| crystal | system | functional | remark | result |
|---|---|---|---|---|
| hydroxylated monoclinic ZrO₂ (-111) surface with a bridging OH density of 4.5 nm⁻² | reaction [C4H8O]H* + Ru(EtCp)2 → [C4H8O]Ru(EtCp)* + EtCpH (Ru(EtCp)2 = bis(ethylcyclopentadienyl)ruthenium) at a full inhibitor layer of butanal (bound by butanal + H* → C4H9O*; 3.0 per nm²), surface cell area 1.33 nm² | HSE06-D3(BJ)//r2SCAN+rVV10 | not checked against measurements; the separated products may be too high | energy of the separated products relative to the separated reactants 1.37 eV |
| amorphous In-Ga-Zn-O (In:Ga:Zn = 3:1:2) | O atom (bonded to 1 In and 2 Ga at 1.89 to 2.13 Å), defect-free quenched configuration #2 | r2SCAN with semicore states | such values missed their lab check; a learned potential made the glass | electric quadrupole coupling constant C_Q of the O-17 nucleus 4.24 MHz |
| V_O defect in the interface region of a-HfO₂ on a-Al₂O₃ | 1.9 Å into the amorphous HfO2 from interface 1, total charge +1, reaction: H in the O vacancy → the vacancy + H on a nearby anion | r²SCAN | one path at one site in one model; only H's modes are counted; not checked against measurements | ZPE correction to the forward barrier (H) 0.000 eV; zero-point correction to the forward migration or reaction barrier for ²H 0.000 eV; zero-point energy correction to the reverse barrier for hydrogen -0.123 eV; ΔZPE‡_rev (D) -0.087 eV; reaction ZPE change, products minus reactants, with ¹H 0.123 eV; ΔZPE of reaction for D 0.087 eV |
| the aqueous reaction H2O + Si(GeH3)3(SiH2OH) → SiH2(OH)2 + SiH(GeH3)3 | undissociated molecules at 1 mol/L in pure water, no explicit solvent | DLPNO-CCSD(T)/CBS//B3LYP-D4 plus ωB97M-V/SMD solvation | checked against only a few measurements | Gibbs free energy of reaction at 25 °C -98.3 kJ/mol |
| a-Al₂O₃ slab with 7.2 surface OH per nm² | reaction C2H3O2* + H* → AcOH at a full inhibitor layer of acetic acid (bound by AcOH + OH* → C2H3O2* + H2O; 5.4 per nm²), surface cell area 1.11 nm² | ωB97M-V//r2SCAN+rVV10 | r2SCAN+rVV10 missed its lab check on layers' densities and losses; one patch of a glass that a learned potential made; other bonds change too; the slab has a lower form | reaction energy ΔE, products fully separated 1.86 eV; desorption energy of the gaseous by-product 0.52 eV |
| electron-attachment-induced CO loss from gas-phase Rh(CO)(NO) giving Rh(NO)⁻ | - | PBE0-D3(BJ)//ωB97X-D3(BJ) | not checked against measurements | thermochemical threshold Eth(0 K) 1.11 eV |
| gas-phase reaction C6H5NH2 + Si(O)(OSiH3)2 → Si(OH)(OSiH3)2(NHC6H5) | second reactant: a molecular model of a silanone, which is an Si=O; surface modeled: silica | ωB97X-D3(BJ) | - | S(products) − S(reactants) at 298 K and 1 bar -178.7 J/(mol K); zero-point vibrational energy contribution to the heat of reaction 4.6 kJ/mol |
| surface reaction HCO(ads) → CO(ads) + H(ads) on C49-TiSi₂(021) with Si termination (lattice parameters a < c < b) | - | rev-vdW-DF2 | this method missed its lab check | reaction barrier measured from the adsorbed reactant 0.88 eV |
| interstitial H near the Si₄O₅N₂/Si(001) interface | 0.5 Å into the Si from interface 2, bonded to 1 N at charge +1, bonded to 1 Si at charge -1, Fermi level at the VBM of Si, against H2 molecules | HISS | one site in one model; not checked against measurements | formation energy (q = 0) 1.28 eV; formation energy (q = -1) 2.29 eV |
| gas-phase dissociation WCl5(OiPr) → WCl4(OiPr) + Cl | - | r2SCAN-D4//ωB97X-D3(BJ) | not checked against measurements | BDE at 0 K 2.64 eV |
| amorphous indium gallium oxide with an atomic In:Ga ratio of 2:1 | Ga atom (neighbours O at 1.83, 1.85 and 1.88 Å; H at 1.60 Å; nearest metal Ga at 3.10 Å; 1.6 Å from the defect) at an O vacancy holding one H (charge 0; as H on metal; the missing O was bonded to 2 In and 2 Ga; nearest metals Ga at 1.9 Å, Ga at 2.1 Å, In at 2.2 Å, In at 2.6 Å and Ga at 3.4 Å) | r²SCAN | a learned potential made the glass; it may ionize in a larger cell; this form is never the stable one in HSE06 | s-orbital spin population in the atom's PAW sphere 0.018 electrons; np↑ − np↓ within the atomic PAW sphere 0.024 electrons; d component of the site-projected spin magnetisation (PAW sphere) 0.003 electrons |
| amorphous In-Ga-Zn-O (In:Ga:Zn = 5:1:6) | O atom (bonded to 3 In and 1 Zn; to 3 In without the defect; 3.20 Å from the defect) at interstitial H (charge -1; as a hydroxyl; nearest metals Zn at 2.4 Å, Zn at 2.5 Å, In at 2.5 Å, Zn at 2.5 Å and In at 2.9 Å) | r²SCAN | not checked against measurements; a learned potential made the glass; metals trap two of the electrons, and in HSE06 such forms are almost never as stable as charge +1; includes a lasting rearrangement of the glass; without the cell's charged background, about 0.2 eV higher per unit of positive charge; with the core hole its sign may differ | O 1s BE shift (initial state only) vs. mean O BE of the defect-free film -0.55 eV; O 1s binding energy shift in the initial-state approximation, relative to the same atom without the defect -0.18 eV |
| AlMe2Cl adsorbed on α-cristobalite SiO2(101) with 4.9 F per nm² | coverage 0.61 per nm², intact | RPA+rSE@PBEsol//r2SCAN+rVV10 | not checked against measurements; counts from the monomer, though the vapour can be largely dimers | Ead (negative values indicate attraction to the surface) -0.56 eV |
| an O vacancy with added 2 H near the interface of amorphous Al2O3 on amorphous InGaZn4O7 | 5.2 Å into the amorphous Al2O3 from interface 1 | r²SCAN | one site in one model; a nearby site is lower; a lower state of another sort isn't counted; includes a wider rearrangement of the stack; a lower structure may be missing; not checked against measurements | binding energy against dissociation into 2 free H atoms (positive = bound), with charge +2 conserved 4.55 eV |
| amorphous In-Zn oxide (In:Zn = 5:1) | In atom (bonded to 6 O at 2.13 to 2.20 Å), defect-free, quenched sample 2 | r²SCAN | such values missed their lab check, which had only other elements; a learned potential made the glass | ¹¹⁵In quadrupolar coupling constant C_Q -99 MHz; electric field gradient asymmetry parameter 0.28 |
| the aqueous conversion of [CeF(H2O)7]²⁺ (square antiprismatic, doublet) to [CeF(H2O)8]²⁺ (tricapped trigonal prismatic, doublet) | balanced by liquid water | ωB97M-V/SMD//B3LYP-D4 with 12 explicit outer waters and a learned potential's vibrations | not checked against measurements; unsure by about 10 kJ/mol; a structure keeps a stray imaginary mode | standard ΔG at 25 °C 9.0 kJ/mol |